## amorphous SiO2 surface with OH at an areal density of 4.1 nm⁻², Cl atom (in a molecule with no bond to the surface; bonded to Si; one of 6 alike) of intact adsorbed Si2Cl6, coverage = 0.69/nm2
r²SCAN+rVV10 results
remark: one small patch, and a learned potential made the glass; the surface is metastable, as it has a lower form
r(Cl-Si): 2.04 Å
perpendicular height above the outermost heavy atom of the adsorbate-free substrate: 0.7 Å

## bare C54-TiSi2(001), Cl atom (bonded to Si) of intact adsorbed SiHCl3, coverage 0.64 per nm²
r²SCAN+rVV10 results
remark: the thin slab distorts; the surface is metastable, as it has a lower form; at best metastable, as a reacted form is lower
r(Cl-Si): 2.03 Å
perpendicular height above the outermost heavy atom of the adsorbate-free substrate: 5.3 Å

## Si(100)-(2×1), with one Cl on each dimer atom, surface Cl atom (bonded to Si; 1.1 Å below the adsorbate-free surface's top heavy atom) beside intact adsorbed imidazole, coverage 0.85 per nm²
r²SCAN+rVV10 results
remark: a bond of the surface opens
r(Cl-Si): 2.52 Å

## gaseous dichlorodimethylsilane (SiMe2Cl2), Cl atom (bonded to Si; one of 2 alike), isolated molecular species
r²SCAN+rVV10 results
r(Cl-Si): 2.06 Å

## clean, dimerized Si0.5Ge0.5(100) with p(2x2) dimer buckling, Cl atom (bonded to Si of the surface) of reacted SiMe3Cl (split into C3H9Si (on Ge) and Cl (on Si)), coverage = 0.82/nm2
r²SCAN+rVV10 results
remark: one random arrangement of the alloy; other products may be lower
Cl–Si bond length to the surface: 2.10 Å
perpendicular height above the outermost heavy atom of the adsorbate-free substrate: 1.5 Å

## bare α-Al2O3(0001), Cl atom (bonded to Si; one of 4 alike) of intact adsorbed Si2Cl6, coverage 0.73 per nm²
r²SCAN+rVV10 results
remark: at best metastable, as a reacted form is lower
r(Cl-Si): 2.01 Å
perpendicular height above the outermost heavy atom of the adsorbate-free substrate: 2.7 Å

## uncovered (111) face of rhodium, Cl atom (bonded to Si) of intact adsorbed SiCl2, coverage = 1.01/nm2
r²SCAN+rVV10 results
remark: at best metastable, as a reacted form is lower
r(Cl-Si): 2.05 Å
perpendicular height above the outermost heavy atom of the adsorbate-free substrate: 3.6 Å

## clean RuAl(110) surface, Cl atom (in ClSi; bonded to Si) of reacted SiH2Cl2 (split into ClSi (on Ru), 2 × H (on Ru) and Cl (on Al and Ru)), coverage = 1.00/nm2
r²SCAN+rVV10 results
remark: other products may be lower
r(Cl-Si): 2.04 Å
perpendicular height above the outermost heavy atom of the adsorbate-free substrate: 3.8 Å

## uncovered (111) face of iridium, Cl atom (in CH3Cl2Si; bonded to Si, and to Ir of the surface) of reacted SiMeCl3 (split into CH3Cl2Si (on Ir) and Cl (on Ir)), coverage = 0.98/nm2
r²SCAN+rVV10 results
remark: other products may be lower
r(Cl-Si): 2.20 Å
Cl–Ir bond length to the surface: 2.51 Å
perpendicular height above the outermost heavy atom of the adsorbate-free substrate: 2.6 Å

## uncovered (111) face of copper, Cl atom (in ClSi; bonded to Si) of reacted SiCl2 (split into ClSi (on Cu) and Cl (on Cu)), coverage = 1.14/nm2
r²SCAN+rVV10 results
remark: other products may be lower
r(Cl-Si): 2.04 Å
perpendicular height above the outermost heavy atom of the adsorbate-free substrate: 3.7 Å

## uncovered (110) face of molybdenum, Cl atom (bonded to Si) of intact adsorbed SiCl4, coverage = 0.89/nm2
r²SCAN+rVV10 results
remark: at best metastable, as a reacted form is lower
r(Cl-Si): 2.02 Å
perpendicular height above the outermost heavy atom of the adsorbate-free substrate: 5.5 Å

## uncovered (0001) face of ruthenium, Cl atom (in Cl2Si; bonded to Si, and to Ru of the surface) of reacted SiH2Cl2 (split into Cl2Si (on Ru) and 2 × H (on Ru)), coverage = 0.99/nm2
r²SCAN+rVV10 results
remark: other products may be lower
r(Cl-Si): 2.20 Å
Cl–Ru bond length to the surface: 2.52 Å
perpendicular height above the outermost heavy atom of the adsorbate-free substrate: 2.6 Å

## uncovered (110) face of tungsten, Cl atom (in Cl2Si; bonded to Si) of reacted Si2Cl6 (split into ClSi (on W), Cl2Si (on W) and 3 × Cl (on W)), coverage = 0.88/nm2
r²SCAN+rVV10 results
remark: other products may be lower
r(Cl-Si): 2.07 Å
perpendicular height above the outermost heavy atom of the adsorbate-free substrate: 3.8 Å

## pristine (010) facet of Pnma NiSi (smallest lattice constant b), Cl atom (in ClSi; bonded to Si) of reacted SiCl2 (split into ClSi (on Ni and Si) and Cl (on Si)), coverage = 0.89/nm2
r²SCAN+rVV10 results
remark: the thin slab distorts; the surface is metastable, as it has a lower form; other products may be lower
r(Cl-Si): 2.07 Å
perpendicular height above the outermost heavy atom of the adsorbate-free substrate: 3.3 Å

## Si-terminated bare CoSi2(111) surface (outermost trilayer Si-Co-Si), Cl atom (bonded to Si and Co of the surface) of reacted SiH3Cl (split into SiH3 (on Co and Si) and Cl (on Co and Si)), coverage = 0.91/nm2
r²SCAN+rVV10 results
remark: other products may be lower
Cl–Si bond length to the surface: 2.19 Å
Cl–Co bond length to the surface: 2.38 Å
perpendicular height above the outermost heavy atom of the adsorbate-free substrate: 1.7 Å

## hydroxylated (-111) surface of monoclinic HfO2 with 2.3 terminal and 2.3 bridging OH groups per nm², Cl atom (in Cl3Si; bonded to Si, and to Hf of the surface; one of 2 alike) of the adsorbed product of the step O-H* + SiCl4 → O-SiCl3* + HCl, coverage = 0.76/nm2
r²SCAN+rVV10 results
remark: the product may have lower forms
r(Cl-Si): 2.17 Å
Cl–Hf bond length to the surface: 2.70 Å
perpendicular height above the outermost heavy atom of the adsorbate-free substrate: 0.8 Å

## bare amorphous InGaZnO4, Cl atom (bonded to Si, and to Zn of the surface) of intact adsorbed SiCl4, coverage 0.86 per nm²
r²SCAN+rVV10 results
remark: one small patch, and a learned potential made the glass; at best metastable, as a reacted form is lower
r(Cl-Si): 2.28 Å
Cl–Zn bond length to the surface: 2.35 Å
perpendicular height above the outermost heavy atom of the adsorbate-free substrate: 0.7 Å

## uncovered (0001) face of cobalt, Cl atom (in Cl2Si; bonded to Si; one of 2 alike) of reacted SiH2Cl2 (split into Cl2Si (on Co) and 2 × H (on Co)), coverage = 1.19/nm2
r²SCAN+rVV10 results
remark: other products may be lower
r(Cl-Si): 2.06 Å
perpendicular height above the outermost heavy atom of the adsorbate-free substrate: 3.5 Å

## hydroxylated MgO(111) substrate with 13.1 × 10¹⁴ bridging OH groups/cm², Cl atom (bonded to Si; one of 2 alike) of intact adsorbed SiCl4, coverage = 1.09/nm2
r²SCAN+rVV10 results
remark: a bond of the surface opens
r(Cl-Si): 2.10 Å
perpendicular height above the outermost heavy atom of the adsorbate-free substrate: 3.5 Å

## clean β-Si3N4(0001) slab, Cl atom (bonded to Si of the surface) of reacted SiH2Cl2 (split into ClH2Si (on N and Si) and Cl (on Si)), coverage = 0.67/nm2
r²SCAN+rVV10 results
remark: the surface is metastable, as it has a lower form; other products may be lower
Cl–Si bond length to the surface: 2.03 Å
perpendicular height above the outermost heavy atom of the adsorbate-free substrate: 1.6 Å

## clean GaN(10-10) surface, Cl atom (in C2H6ClSi; bonded to Si, and to Ga of the surface) of reacted SiMe3Cl (split into C2H6ClSi (on Ga and N) and CH3 (on Ga)), coverage = 1.01/nm2
r²SCAN+rVV10 results
remark: other products may be lower
r(Cl-Si): 2.20 Å
Cl–Ga bond length to the surface: 2.41 Å
perpendicular height above the outermost heavy atom of the adsorbate-free substrate: 2.1 Å